Ti$_{6}$Ta$_{3}$Pb$_{4}$C$_{6}$Sb$_{2}$ (C2/m) by DFT-r2SCAN → G-modulus 35 GPa, Young's modulus of elasticity 89 GPa
Ti9Pt7N2 (Pm-3m), no spin by DFT-r2SCAN → atomic volume 14.4 Å³ per atom